Simulation summary

| Crystal | Space group | System | Method | Remark | Result |
|---|---|---|---|---|---|
| two-layer pseudowollastonite (CaSiO3) | C2/c | +2.4% axial strain along [001] at fixed cross-section | DFT (r2SCAN) | - | average distance from each atom to its closest neighbor 1.750 Å; distance from calcium to the closest atom in its first coordination shell 2.281 Å; largest Ca–ligand distance in the first coordination shell 2.654 Å |
| Sc2AsS | P63/mmc | - | DFT-PBEsol | - | mean atomic volume 19 Å3/atom |
| TaIr | P4/mmm | uniaxial strain ∥ [100]: +1.5% | DFT (r2SCAN) | - | near-Fermi-level density of states (DOS, window half-width ≈ 0.2 eV) 0.711 states/eV per atom; ⟨vF⟩ 6.453 10⁵ m/s; strain energy 4.158 meV per atom; tension-positive uniaxial stress 5.317 GPa |
| Ba2SrCaAg | P4/mmm | - | DFT-PBEsol | without LO-TO splitting | highest phonon wavenumber at q = 0 (without LO–TO splitting) 191 cm^-1 |
| CrGe | P213 | - | hybrid DFT (HSE06) | doubtful | mean atomic volume 16 Å3/atom |
| Sr4HfGe3O12 | P-1 | on the lattice of Ca4HfGe3O12 | GW (G0W0@HSE06) | - | calculated smallest valence-to-conduction band gap at the same k-point 5.843 eV |
| In4AlNSb4 | R3m | - | DFT (r2SCAN) | - | near-Fermi-level density of states (DOS, window half-width ≈ 0.2 eV) 0.140 states/eV per atom |
| MoAu3Zn2 | P4/mmm | - | PET-OMat-S (machine-learned potential) | - | elastic stiffness constant C44 53.48 GPa; Hill-averaged Poisson ratio 0.375; speed of sound (longitudinal, polycrystalline) 3.589 km s⁻¹; S-wave velocity of the polycrystalline material 1.604 km s⁻¹; ΘD (elastic) 212.6 K |
| SbSeI | P63mc | - | PBEsol+D3 | - | mh* (harmonic average over directions) 0.787 m_e |
| CaCdCu4O6 | Pmm2 | +3% biaxial strain in the (100) plane | DFT-PBEsol | - | near-Fermi-level density of states (DOS, window half-width ≈ 0.4 eV) 0.301 states/eV per atom; strain energy 6.587 meV per atom; mean in-plane stress (negative in compression) 2.933 GPa |
| Cs2BiOF5 | I4mm | - | r²SCAN+D3(BJ)-ATM | - | lowest ω_opt(Γ) (< 0 if imaginary) 48.86 cm^-1; relative permittivity εr (electronic contribution, averaged over directions) 2.255; mean long-wavelength refractive index 1.502; refractive index difference ne − no 0.034 |
| ordered Cd0.25Zn0.75Se0.75Te0.25 | R3m | - | DFT (r2SCAN) | - | a 4.164 Å; unit cell dimension c 40.96 Å; D_calc 5.451 g/cm^3; average distance from each atom to its closest neighbor 2.488 Å |
| CaOsRuO6 | P312 | - | TASK | doubtful | mh* (harmonic average over directions) 1.027 m_e; maximum site-projected spin moment 1.993 Bohr magnetons |
| AgBF4 | Cmcm | - | hybrid DFT (HSE06) | - | calculated smallest valence-to-conduction band gap at the same k-point 5.449 eV |
| Ti6PdSn | Pm-3 | - | rVV10 | - | ΔHf -0.3 eV/atom |
| Ca4Sn2Te3Se3 | C2/m | - | hybrid DFT (HSE06) | - | ΔHf -1.4 eV/atom |